First-principles data

CoRh$_5$Zn$_4$ (P4/mmm, tetragonal); DFT (r2SCAN); electrons per atom (filled shells, Co 3d) 7.4; band centre from the Fermi level (filled shells, Co 3d) -3.74 eV; electrons per atom (filled shells, Rh 4d) 8.6; band centre from the Fermi level (filled shells, Rh 4d) -2.22 eV; electrons per atom (filled shells, Zn 3d) 10; band centre from the Fermi level (filled shells, Zn 3d) -6.79 eV
Ba$_2$PtAu$_2$ (C2/m, monoclinic); DFT (r2SCAN); electrons per atom (filled shells, Ba 5p) 6.0; band centre from the Fermi level (filled shells, Ba 5p) -13.89 eV; electrons per atom (filled shells, Pt 5d) 9.5; band centre from the Fermi level (filled shells, Pt 5d) -2.44 eV; electrons per atom (filled shells, Au 5d) 9.8; band centre from the Fermi level (filled shells, Au 5d) -4.48 eV
PdPt$_3$ (Cmmm, orthorhombic); DFT (r2SCAN); electrons per atom (filled shells, Pd 4d) 9.2; band centre from the Fermi level (filled shells, Pd 4d) -2.77 eV; electrons per atom (filled shells, Pt 5d) 8.9; band centre from the Fermi level (filled shells, Pt 5d) -3.34 eV
MnPd$_2$Zn (I4/mmm, tetragonal); DFT (r2SCAN); electrons per atom (filled shells, Mn 3d) 5.5; band centre from the Fermi level (filled shells, Mn 3d) -3.55 eV; electrons per atom (filled shells, Pd 4d) 9.5; band centre from the Fermi level (filled shells, Pd 4d) -3.58 eV; electrons per atom (filled shells, Zn 3d) 10; band centre from the Fermi level (filled shells, Zn 3d) -7.58 eV
ZnCoSi$_2$O$_6$ (C2/c, monoclinic); r2SCAN+U; electrons per atom (filled shells, Zn 3d) 9.9; band centre from the valence band top (filled shells, Zn 3d) -4.80 eV; electrons per atom (filled shells, Co 3d) 7.2; band centre from the valence band top (filled shells, Co 3d) -2.23 eV; electrons per atom (filled shells, Si 3p) 0.9; band centre from the valence band top (filled shells, Si 3p) -5.31 eV
Sc$_2$Zn$_3$Ga$_3$ (Pmmm, orthorhombic); DFT (r2SCAN); electrons per atom (filled shells, Sc 3d) 2.2; band centre from the Fermi level (filled shells, Sc 3d) -1.71 eV; electrons per atom (filled shells, Zn 3d) 9.9; band centre from the Fermi level (filled shells, Zn 3d) -7.33 eV; electrons per atom (filled shells, Ga 4s) 1.3; band centre from the Fermi level (filled shells, Ga 4s) -6.29 eV
Ba$_3$Sr$_3$In$_2$Ga (P$\bar{6}$2m, hexagonal); DFT (r2SCAN); electrons per atom (filled shells, Ga 4s) 1.7; band centre from the Fermi level (filled shells, Ga 4s) -5.48 eV; electrons per atom (filled shells, Ga 4p) 3.4; band centre from the Fermi level (filled shells, Ga 4p) -0.90 eV
Cs(BF$_4$)$_2$ (C2/m, monoclinic); DFT (r2SCAN); electrons per atom (filled shells, Cs 5p) 6.0; band centre from the valence band top (filled shells, Cs 5p) -3.17 eV; electrons per atom (filled shells, B 2p) 0.8; band centre from the valence band top (filled shells, B 2p) -4.07 eV; electrons per atom (filled shells, F 2p) 5.5; band centre from the valence band top (filled shells, F 2p) -2.00 eV
SrAg$_2$SiSe$_2$S$_2$ (C2, monoclinic); DFT (r2SCAN); electrons per atom (filled shells, Ag 4d) 9.8; band centre from the valence band top (filled shells, Ag 4d) -4.40 eV; electrons per atom (filled shells, Si 3p) 2.2; electrons per atom (filled shells, Se 4p) 4.8; band centre from the valence band top (filled shells, Se 4p) -3.70 eV; electrons per atom (filled shells, S 3p) 4.9
La2Rh4Sn3 (Cmce); DFT (r2SCAN); electrons per atom (filled shells, La 5d) 2.1; band centre from the Fermi level (filled shells, La 5d) -2.76 eV; electrons per atom (filled shells, La 4f) 0.2; band centre from the Fermi level (filled shells, La 4f) -1.98 eV; electrons per atom (filled shells, Rh 4d) 8.4; band centre from the Fermi level (filled shells, Rh 4d) -2.49 eV
MnP$_5$O$_{15}$ (P2$_1$/m, monoclinic); r2SCAN+U+rVV10; electrons per atom (filled shells, Mn 3d) 4.7; band centre from the valence band top (filled shells, Mn 3d) -5.05 eV; electrons per atom (filled shells, P 3p) 1.1; band centre from the valence band top (filled shells, P 3p) -6.18 eV; electrons per atom (filled shells, O 2p) 4.9; band centre from the valence band top (filled shells, O 2p) -3.60 eV
C$_{26}$H$_{24}$CoF$_2$N$_8$O$_{10}$ (P$\bar{1}$, triclinic); r2SCAN+rVV10; electrons per atom (filled shells, Co 3d) 7.2; band centre from the valence band top (filled shells, Co 3d) -1.77 eV; electrons per atom (filled shells, C 2p) 2.4; band centre from the valence band top (filled shells, C 2p) -6.39 eV; electrons per atom (filled shells, O 2p) 4.8; band centre from the valence band top (filled shells, O 2p) -4.91 eV
Nd$_2$Cu(SO$_4$)$_2$(TeO$_3$)$_2$ (P$\bar{1}$, triclinic); r2SCAN+U; electrons per atom (filled shells, Nd 5d) 1.1; band centre from the valence band top (filled shells, Nd 5d) -3.45 eV; electrons per atom (filled shells, Cu 3d) 9.2; band centre from the valence band top (filled shells, Cu 3d) -2.89 eV; electrons per atom (filled shells, Te 5s) 1.4; band centre from the valence band top (filled shells, Te 5s) -7.85 eV
C$_6$H$_{16}$F$_6$N$_2$OTi (P$\bar{1}$, triclinic); r2SCAN+rVV10; electrons per atom (filled shells, C 2p) 3.0; band centre from the valence band top (filled shells, C 2p) -3.78 eV; electrons per atom (filled shells, O 2p) 5.0; band centre from the valence band top (filled shells, O 2p) -2.31 eV; electrons per atom (filled shells, F 2p) 5.6; band centre from the valence band top (filled shells, F 2p) -1.90 eV
Hf$_3$Co$_8$Ni (R3m, rhombohedral); DFT (r2SCAN); electrons per atom (filled shells, Hf 5d) 3.2; band centre from the Fermi level (filled shells, Hf 5d) -2.86 eV; electrons per atom (filled shells, Co 3d) 7.8; band centre from the Fermi level (filled shells, Co 3d) -2.69 eV; electrons per atom (filled shells, Ni 3d) 8.8; band centre from the Fermi level (filled shells, Ni 3d) -1.79 eV
In$_8$Te$_{12}$S$_3$ (C2/c, monoclinic); r2SCAN+rVV10; electrons per atom (filled shells, In 5s) 1.1; band centre from the valence band top (filled shells, In 5s) -5.90 eV; electrons per atom (filled shells, In 5p) 1.7; electrons per atom (filled shells, Te 5s) 1.8; band centre from the valence band top (filled shells, Te 5s) -10.73 eV; electrons per atom (filled shells, Te 5p) 4.2